Calculated properties

calcium manganese oxide Ca2Mn3O8 (No. 12)
functional: DFT (r2SCAN)
elongation of the equilibrium morphology: 1.189
flatness of the equilibrium crystal shape: 1.17
percentage of total facet area from the dominant form in the equilibrium morphology: 39 %
average surface energy of the equilibrium crystal shape: 1.13 J/m2
formation energy ΔEf for a 5 nm crystallite: -2.417 eV atom⁻¹
ECS sphericity: 0.92

Zn8Cd15CaSe16S8 (No. 1)
functional: HSEsol
magnetic moment: 0.00 μB per atom

Co-Al compound Co6Al19 (No. 12), interstitial F atom
functional: DFT (r2SCAN)
binding energy Eb of one inserted F atom: 3.00 eV
volume occupied by a single inserted F atom: 5.6 Å³
ΔM_tot of the cell on adding one F atom: 0.00 μ_B

CsInTe (Cmcm)
functional: hybrid DFT (HSE06)
theoretical band gap: 0.00 eV

W-Fe compound WFe2 (No. 194)
functional: DFT (r2SCAN)
maximum atomic magnetic moment μ_max: 2.66 μ_B
saturation magnetisation μ_0M_s: 1.56 T
spin polarization ratio at the Fermi energy (absolute value): 10 %
energy of the lowest non-ferromagnetic order relative to the ferromagnetic state: 43 meV per magnetic atom

lanthanum iridium germanide La3Ir4Ge4 (No. 71)
functional: r²SCAN+rVV10
magnetic moment: 0.00 μB per atom

calcium platinum oxide Ca2Pt3O8 (No. 166), gap: HSE06, wavelength: 589, thickness: 500
functional: an independent-particle absorption spectrum with spin-orbit coupling (r²SCAN, with HSE06's shift)
theoretical energy of the absorption threshold above the fundamental gap, including spin–orbit interaction: 0.34 eV
refractive index at 589 nm including spin-orbit coupling: 2.28
birefringence at 589 nm with SOC: 0.237

MgZnS2 (Pna21)
functional: r²SCAN+rVV10
crystallographic density Dx: 3.06 g cm⁻³
energy above the convex hull of competing phases: 37 meV/atom
cohesive energy of the solid: 3.70 eV atom⁻¹

ordered Mg0.75Cd0.25S (No. 215)
functional: DFT (r2SCAN)
E_form: -1.44 eV atom⁻¹

Li3La2B3O9 (No. 14), (0 0 1)-oriented surface
functional: DFT (r2SCAN)
surface energy per unit area: 0.96 J/m2

calcite-type FeBO3 (R-3c)
functional: a search for hops corrected in HSE06 (with a learned potential, which alone relaxed some or all structures)
HSE06 3D percolation barrier for interstitial H migration: 0.946 eV

Mg5Pd3 (I4/mcm), (111) surface
functional: r²SCAN+rVV10
surface energy per unit area: 1.20 J/m2

rubidium cadmium bromide (RbCdBr3) (No. 62), (0 1 1)-oriented surface
functional: DFT (r2SCAN)
surface energy per unit area: 0.17 J/m2

Zn8Ge8BiSb15 (No. 5)
functional: HSEsol
E_form: -0.03 eV atom⁻¹

SmGeO (No. 166), (01-15)-oriented surface
functional: DFT (r2SCAN)
remark: 4f levels left out
E_vac − E_VBM: 3.99 eV

calcium palladium antimonide Ca3Pd6Sb5 (No. 59)
functional: DFT (r2SCAN)
E_form: -0.82 eV atom⁻¹

KPd5As3 (Cmcm)
functional: RPBE
remark: −0.08 eV on another face
DFT-RPBE adsorption energy E_ads of H: -0.59 eV

BeGeN2 (Pna21)
functional: the study of doping limits (r²SCAN, against HSE06's band edges)
EC − EF at the n-type doping limit: 1.94 eV
p-type pinning energy relative to the VBM: 1.08 eV
minimum of the electron and hole doping limits: 1.08 eV

HfCrGe (P-62m)
functional: DFT (r2SCAN)
crystallographic density Dx: 10.24 g cm⁻³
energy above the convex hull of competing phases: 40 meV/atom
cohesive energy of the solid: 5.06 eV atom⁻¹
Fermi-level density of states: 0.45 per eV per atom

Zr-Cu-Bi compound Zr5CuBi3 (No. 193), (10-10)-oriented surface
functional: DFT (PBEsol)
WF: 4.07 eV

Al2GeS (No. 122)
functional: hybrid DFT (HSE06)
magnetic moment: 0.00 μB per atom

Zn2AgBO4 (No. 31)
functional: DD-RSH-CAM with spin-orbit coupling
theoretical band gap: 3.66 eV

GeI3Br4 (No. 38)
functional: r²SCAN+rVV10
magnetic moment: 0.00 μB per atom

sodium barium oxide NaBa2O (No. 67)
functional: DFT (r2SCAN)
elongation of the equilibrium morphology: 1.47
flatness of the equilibrium crystal shape: 1.009
average surface energy of the equilibrium crystal shape: 0.27 J/m2
formation energy ΔEf for a 5 nm crystallite: -1.329 eV atom⁻¹
ECS sphericity: 0.92